DFT results

compound & symmetry & case & functional & minimum optical phonon frequency ω_min at the Γ point (imaginary modes negative) [cm^-1] \\
\hline
rhombohedral copper(III) fluoride & R3̄c & +1.2% biaxial strain parallel to (101̄0) & DFT-PBEsol & 80.50 \\